Q: What does optB88-vdW//rev-vdW-DF2 give for the dissociation of adsorbed RhCl(PF₃)₂ into adsorbed Rh(PF₃)₂ and Cl on CO-precovered Rh(111) (7.6 CO per nm²) (A = 1.57 nm²) (remark: the same calculation in rev-vdW-DF2 missed its lab check on clean surfaces' barriers)?
A: The transition-state energy relative to the adsorbed reactant is 0.22 eV, the apparent activation barrier, referenced to the gas-phase reactant is -2.56 eV and the transition-state destabilization relative to the clean surface, both energies referenced to the gas (positive = less stable) is 0.77 eV.

Q: What does transition-state theory on r²SCAN+rVV10 give for a single Ni adatom on bare InP(110) (remark: this method missed its lab check on barriers; the adatom is metastable, as it's lower once it enters or rearranges the surface; it lies within the top layers, so is no ordinary adatom)?
A: The single-path hopping rate in the second most favourable direction at 25 °C is 1.7e-13 s⁻¹, the single-path hopping rate in the second most favourable direction at 100 °C is 1.9e-08 s⁻¹, the single-path hopping rate in the second most favourable direction at 250 °C is 0.011 s⁻¹ and the single-path hopping rate in the second most favourable direction at 400 °C is 17 s⁻¹.

Task: estimate the transition-state theory on PBEsol with r²SCAN+rVV10's prefactor result for the Ti monomer at an A step (square microfacet) on Os(0001) (remark: the same calculation in r2SCAN+rVV10 missed its lab check on barriers; the prefactor is assumed, and may be tenfold off).
Answer: exchange rate per path for step descent at 25 °C 6.5e-06 s⁻¹, exchange rate per path for step descent at 100 °C 0.024 s⁻¹, exchange rate per path for step descent at 250 °C 280 s⁻¹ and exchange rate per path for step descent at 400 °C 51000 s⁻¹

Q: What does DFT-r2SCAN give for an O atom (bonded to 1 In and 2 Ga; 3.72 Å from the defect) at an O vacancy (charge +2; the missing O was bonded to 1 In and 2 Ga; nearest metals Ga at 2.2 Å, Ga at 2.3 Å, In at 2.5 Å, Ga at 2.8 Å and Ga at 3.6 Å) in amorphous ternary oxide containing indium and gallium in a mole ratio of 1 to 1 (remark: such values missed their lab check; a learned potential made the glass)?
A: The C_Q(¹⁷O) is 4.45 MHz and the asymmetry parameter η of the electric field gradient tensor is 0.44.

Task: estimate the PBEsol ΔSCF on r²SCAN geometries result for an O atom (bonded to 1 Si at 1.62 Å, 1 Al at 1.82 Å and 1 Ti at 2.23 Å; bonded to the added Al; 2.2 Å into the amorphous SiO2 from the electrode's outer plane) at Al on N's site (2.0 Å into the amorphous SiO2 from the electrode's outer plane) in a stack of a-SiO₂ between two TiN(001) contacts (1.7 extra O/nm²) (remark: atoms' shifts narrowly missed their lab check; one small model of the interface; atoms move off their sites; the shift's zero is unsure by a few tenths of an eV).
Answer: O 1s core-level shift (CLS) referenced to the average binding energy 3 to 5.5 Å from the metal in amorphous SiO₂ with the defect absent -0.63 eV, initial-state part of the O 1s XPS chemical shift, measured from the mean line position 3–5.5 Å away from the metal in amorphous SiO₂ with the defect absent 0.27 eV and final-state term of ΔE_B(O 1s) relative to the mean E_B at 3–5.5 Å from the metal in defect-free amorphous SiO₂ -0.90 eV

Q: What does PBEsol ΔSCF on HSE06 geometries give for a Si atom (bonded to 1 F at 1.58 Å, 2 O at 1.64 to 1.66 Å and 1 N at 1.76 Å; bonded to the added F; 2.5 Å into the amorphous Si4O5N2 from the interface) at an O vacancy with added 2 F (charge 0; 1.5 Å into the amorphous Si4O5N2 from the interface) in a stack of Si(001) with an overlayer of Si₄O₅N₂ (remark: atoms' shifts narrowly missed their lab check; one small model of the interface; the frozen core made Si's shifts 12% too large in test molecules)?
A: The Si 2p core-level shift (CLS) referenced to the same atom in the defect-free cell is 0.36 eV, the contribution of initial-state effects to the silicon 2p XPS shift compared with the same atom without the defect is 0.11 eV and the core-hole screening contribution to the Si 2p shift with respect to the same atom in the absence of the defect is 0.25 eV.

Q: What does rev-vdW-DF2 on r²SCAN+rVV10 geometries give for one H2O molecule on free-standing monolayer h-BN with a triangular 16-atom hole (ten B and six N) whose 12 rim atoms are replaced by O (the relaxed defect's two sides differ, and one is called the upper) (remark: r2SCAN+rVV10 missed its lab check on the few such cases measured)?
A: The adsorption energy in the physisorption well on the upper side, negative if bound is -0.320 eV and the E_ads at the in-pore minimum (free-gas reference, negative if exothermic) is -0.31 eV.

Task: estimate the BEEF-vdW on rev-vdW-DF2 geometries result for an ordered monolayer of the carboxylic acid C11H5F17O2 (R-COOH → RCOO* + ½ H2, R = 1H,1H,2H,2H-perfluorodecyl) on bare (0001)-oriented cobalt surface (packing density 3.81 molecules/nm², 2 per supercell) (remark: not checked against measurements).
Answer: ΔE_rxn per molecule (vs uncoated surface + gas, negative if favourable) -1.53 eV and surface work function prior to functionalisation 5.14 eV

Task: estimate the r²SCAN+rVV10 result for Si_Sb in cubic Al₄AsSb₃ (P-43m) (ordered alloy).
Answer: no. of unpaired e⁻ (charge 0) 1, no. of unpaired e⁻ (charge -1) 0.0 and on-site magnetic moment of Si in the 0 charge state, integrated over the PAW sphere 0.08 μB

Task: estimate the DFT-r2SCAN result for the Al_Hf-Cuᵢ associate in monoclinic HfO₂ (defect charge of 0) (remark: such values missed their lab check).
Answer: defect-induced change in the 1s binding energy of one oxygen atom 3.0 Å from the center of the defect (initial-state model, relative to the perfect crystal) 0.48 eV, defect-induced change in the 1s binding energy of one oxygen atom 3.1 Å from the center of the defect (initial-state model, relative to the perfect crystal) 0.40 eV, defect-induced change in the 1s binding energy of one oxygen atom 3.8 Å from the center of the defect (initial-state model, relative to the perfect crystal) -0.04 eV and defect-induced change in the 1s binding energy of one oxygen atom 5.9 Å from the center of the defect (initial-state model, relative to the perfect crystal) -0.16 eV

Task: estimate the ωB97M-V/SMD//B3LYP-D4 result for the third transition state in the aqueous cleavage of the Si-Si bond of SiF2-Si on an edge of a ten-atom cage cut from silicon and capped with H, as on a (100) face (a cluster model of silicon) by HF with H3O⁺ (3 further explicit waters, etchant at 1 mol/L, its parts already together, associative path; at this point: 2 H transfers).
Answer: IAO partial charge of the central Si 1.70 e and IAO partial charge of the leaving silicon atom -0.35 e

Q: What does HSE06//r²SCAN+rVV10 give for diamond(100)-(2×1), with one H on each dimer atom, after adsorbing 7.9 O per nm² (1.01 nm² cell) (remark: r2SCAN+rVV10 missed its lab check on level shifts)?
A: The VBM of the upper half of the slab vs. vacuum is -5.85 eV and the E_LUMO − E_vac for the upper half of the slab is -0.59 eV.

Task: estimate the DFT-r2SCAN result for an O atom (bonded to 3 Ga; 2.84 Å from the defect) at an O vacancy (charge +2; the missing O was bonded to 3 Ga; nearest metals Ga at 2.2 Å, Ga at 2.5 Å, Ga at 2.5 Å, Ga at 3.0 Å and Ga at 3.6 Å) in amorphous Ga2O3 (remark: such values missed their lab check; a learned potential made the glass).
Answer: C_Q(¹⁷O) 6.56 MHz and asymmetry parameter η of the electric field gradient tensor 0.40

Task: estimate the rev-vdW-DF2 on r²SCAN+rVV10 geometries result for one CH4 molecule in amorphous SiCN:H with a hydrogen content of 21 at.% (simulation cell Si₄₆N₃₂C₂₆H₂₈) (at one cell's bottleneck, in a ring of 9 Si, 4 C and 5 N atoms, centred 1.18 Å from the nearest atom of the undisturbed glass, closest contact H to H 1.65 Å) (remark: not checked against measurements; the glass is a bond-switching model; for the intact gas, which may also react with the glass).
Answer: permeation energy barrier ΔE_perm (top of the easiest pathway through the glass, with the free gas as zero) 3.05 eV and migration energy E_m (deepest site to the peak of the lowest-barrier path across the glass) 2.75 eV

Task: estimate the transition-state theory on r²SCAN+rVV10 result for an individual Y atom on the (100) surface of Al (remark: this method missed its lab check on barriers).
Answer: site-to-site jump frequency per path along the easiest direction at 25 °C 55000 s⁻¹, site-to-site jump frequency per path along the easiest direction at 100 °C 1.9e+06 s⁻¹, site-to-site jump frequency per path along the easiest direction at 250 °C 1.1e+08 s⁻¹ and site-to-site jump frequency per path along the easiest direction at 400 °C 1e+09 s⁻¹

Q: What does RPBE//rev-vdW-DF2 give for the reaction N(CH3)2* → CH3NCH2* + H* on Al/Ru-terminated RuAl(110)?
A: The transition-state energy relative to the adsorbed reactant is 0.33 eV.